RPBE//rev-vdW-DF2 predicts that HCHO* → HCO* + H* on Rh(111) precovered with 1.3 hfac nm⁻² (1.57 nm² cell, hfac: hexafluoroacetylacetonate) (remark: any barrier to entering the layer is left out) has a transition-state level on the energy profile, with the gas-phase reactant as zero of -0.19 eV.
r²SCAN with HSE06 band edges gives Be at the Dy position in Dy₂O₃ [Ia-3, no. 206] (Wyckoff 8a site with 6 O neighbours, mean distance 2.28 Å, under the most favourable growth conditions, Δμ_Be = -4.85 eV and Δμ_Dy = -7.83 eV relative to the elemental phases) (remark: the guest's 4f shell is frozen; not checked against measurements) an E_f(q = +3, EF = E_VBM) of 1.13 eV, an E_f(q = +2, EF = E_VBM) of 1.86 eV, an E_f(q = -1, EF = E_VBM) of 5.14 eV and a ΔHf (EF = E_VBM + Eg/2) of 2.41 eV.
optB86b-vdW predicts that a bilayer of GaSe-type GaInS2 (S-Ga-In-S from the bottom) on HfSe2 in AbC CbbC stacking (stacking listed bottom to top, anions in uppercase, layers strained to a common in-plane lattice constant) (remark: not checked against measurements) has a ΔV (top vacuum − bottom vacuum) of -224.7 mV.
HSE06 hybrid DFT predicts that Be at the Sb position in rhombohedral Sb₂Te₃ (using elemental reference phases for the atomic chemical potentials) (remark: an unsure finite-size correction; not checked against measurements) has a ΔHf (EF = E_VBM + Eg/2) of -0.16 eV, a most stable charge state with the Fermi level at midgap of -1 e and an E_f(q = -1, EF = E_VBM) of 0.07 eV.
CCSD(T)//ωB97X-D3(BJ) predicts that the gas-phase ligand exchange In(CH3)2F + Al(CH3)3 → In(CH3)3 + Al(CH3)2F (remark: not checked against measurements) has an enthalpy of reaction at 298 K of -88.9 kJ mol⁻¹.
RPBE//r²SCAN+rVV10 gives the etch step (*N)(*O)2Si(NH2) + HF(g) → (*O)2SiF(NH2) + *NH (HF breaking the Si-N back bond, with a neighbouring group of the surface as the proton's relay) on amorphous Si₂N₂O terminated with 1.7 NH₂, 3.4 OH and 3.4 NH groups per nm² (Si site with initial bond lengths Si-O 1.63, 1.64 Å and Si-N 1.71, 1.72 Å, breaking the 1.72 Å bond, 1.18 nm² cell) (remark: not checked against measurements; its edge-sharing tetrahedra may be unusually reactive; one patch of a glass that a learned potential made; one site of one small amorphous model; the surface is metastable, as it has a lower form) a reaction energy from separated reactants to product of -0.08 eV.
DFT (PBEsol) gives randomly distributed substitutional Ag on Ru sites in Ru [P6₃/mmc, no. 194] (12.0 for every 100 atomic sites of the perfect crystal) a typical Ag–Ag nearest-neighbor distance of 2.68 Å, a typical shortest Ag–Ru distance for each Ag atom of 2.67 Å and a typical Ru–Ru nearest-neighbor distance of 2.58 Å.
rev-vdW-DF2 gives Al(CH₃)₂F(ads) on RuAl(110) with Al/Ru termination (remark: some starts fell apart, so it may be short-lived) a zero-point energy change on adsorption (ΔZPE) of 0.02 eV, a net Bader charge of the adsorbate of 0.01 e, a ΔWF on adsorption, 1.01 nm² per adsorbate of -0.15 eV and a maximum harmonic vibrational wavenumber of the adsorbate of 3015 1/cm.
optB86b-vdW predicts that a bilayer of α-In2Se3-type Al2Se3 (fourfold side up) on α-In2Se3-type Al2Se3 (fourfold side down) in AbBcA CaBbC stacking (stacking listed bottom to top, anions in uppercase) (remark: not checked against measurements; sensitive to the choice of valence shells) has an E − E(AbBcA BcAaB) of 10.09 meV per unit cell and a van der Waals gap (distance between facing atomic planes) of 3.274 Å.
PBEsol ΔSCF on r²SCAN+rVV10 geometries predicts that a Ta atom (bonded to 5 N, and to O of the surface) of intact adsorbed Ta(NMe2)5 on Al₂O₃ (amorphous, 7.2 surface OH per nm²) (coverage 0.45 × 10¹⁴ cm⁻²) (remark: its lab check passed, but had no case like this; one small patch, and a learned potential made the glass; the surface is metastable, as it has a lower form; partly dissociated, with a bond stretched by over 18%; its calibration, in a metal, may not carry over; at best metastable, as a reacted form is lower; a bond of the surface opens; less sure for a transition metal in a compound) has a Ta 4f7/2 core ionization energy (relative to the vacuum level of the surface with no adsorbate, calibrated using one experimental peak) of 28.89 eV.
PBEsol on r²SCAN geometries predicts that interstitial Bi in amorphous W₂C (inserted into the largest voids, then relaxed, average over sites) (remark: the same calculation in r2SCAN missed its lab check; a learned potential made the glass; other atoms move most in some hops; single hops understate the barrier to diffusion) has a minimum single-hop barrier of 2.01 eV.
r²SCAN+rVV10 gives rutile TiO₂ codoped with 1 Sc_Ti and 1 P_Ti per 16 f.u. (lowest-energy supercell configuration found, free of stress, orthorhombic Fmm2) (remark: not checked against measurements) an effective number of neighbours coordinating phosphorus of 6, a largest P displacement magnitude u_max from ideal positions of 0.00 Å, an average Sc bond length of 2.082 Å, a smallest nearest-neighbor distance around Sc of 2.069 Å, an effective number of neighbours coordinating scandium of 6 and a largest Sc displacement magnitude u_max from ideal positions of 0.01 Å.